HSE06 predicts that RbCrSe2 [R3m] has a lattice parameter a of 3.851 Å, a length of lattice vector c of 23.25 Å, a density ρ of 4.928 g/cm^3, a mean nearest-neighbour distance of 2.781 Å and a mean bond length at the Rb site for 6-fold coordination of 3.382 Å.

r²SCAN gives Sn(In) in indium arsenate (InAsO4) [Cmcm] (1/8 substitution) a lattice parameter a of 5.612 Å, a unit-cell edge length b of 8.224 Å, a length of lattice vector c of 6.862 Å, an average distance from the impurity site to the 6 nearest atoms of 2.115 Å and a ΔV/V (per-atom volumes) of 0.746 %.

r²SCAN predicts that Ag(Mn) (next to 4 Al and 4 Mn) in Mn2CoAl [F-43m] (dopant: Ag, 12.5%) has a lattice parameter a of 5.965 Å, an average distance from the impurity site to the 8 nearest atoms of 2.614 Å and a ΔV/V (per-atom volumes) of 3.008 %.

r²SCAN predicts that Al(N) (site 1 of 2) in CoSb2-type iridium pernitride (1/24 substitution) has a lattice parameter a of 4.883 Å, a unit-cell edge length b of 4.943 Å, a length of lattice vector c of 4.948 Å, a mean distance between the dopant and the closest atom of 1.708 Å and a ΔV/V (per-atom volumes) of 3.263 %.

r²SCAN predicts that C(N) in K2N2F [P-1] (1/14 substitution) has a lattice parameter a of 3.825 Å, a unit-cell edge length b of 3.979 Å, a length of lattice vector c of 7.254 Å, a mean distance between the dopant and the closest atom of 1.171 Å and a ΔV/V (per-atom volumes) of 1.647 %.

r²SCAN gives La2Pt2SbP [P3m1] a lattice parameter a of 4.414 Å, a length of lattice vector c of 8.368 Å, a density ρ of 9.652 g/cm^3, a mean nearest-neighbour distance of 2.777 Å and a shortest interatomic distance d_min of 2.548 Å.

GGA-PBEsol predicts that Nb substituting for Si (site 2 of 4) in SiO2 [P1] (1 in 16) has a lattice parameter a of 4.987 Å, a unit-cell edge length b of 7.164 Å, a length of lattice vector c of 7.011 Å, an average distance from the impurity site to the 4 nearest atoms of 1.908 Å and a ΔV/V (per-atom volumes) of 2.767 %.

r²SCAN gives NiAu2Ga2 [P3m1] a lattice parameter a of 4.252 Å, a length of lattice vector c of 5.305 Å, a density ρ of 11.84 g/cm^3, a mean nearest-neighbour distance of 2.475 Å and a mean bond length at the Ni site for 8-fold coordination of 2.570 Å.

r²SCAN predicts that Ca substituting for Y (site 2 of 2) in YPtAs [P63/mmc] (6.25% Ca) has a lattice parameter a of 4.266 Å, a length of lattice vector c of 15.42 Å, an average distance from the impurity site to the 12 nearest atoms of 3.142 Å and a ΔV/V (per-atom volumes) of 0.252 %.

r²SCAN gives Ge(Si) (5-fold site) in Ba2Au4AgSi3 [C222] (1/9 substitution) a lattice parameter a of 6.549 Å, a unit-cell edge length b of 6.530 Å, a length of lattice vector c of 10.35 Å, an average distance from the impurity site to the 5 nearest atoms of 2.755 Å and a ΔV/V (per-atom volumes) of 0.695 %.

r²SCAN gives BaHfWN4 [P2_1/m] a lattice parameter a of 5.731 Å, a unit-cell edge length b of 5.876 Å and a length of lattice vector c of 7.408 Å.

r²SCAN gives PdBiSe [P3m1] a lattice parameter a of 4.023 Å and a length of lattice vector c of 4.940 Å.